ZnMg2S3(0 1 0) surface [Cc, #9]; r2SCAN meta-GGA; surface energy: 0.60 J/m²
wolframite-type gallium orthotantalate(0 1 1) surface [P2/c, #13]; r2SCAN meta-GGA; surface energy: 1.16 J/m²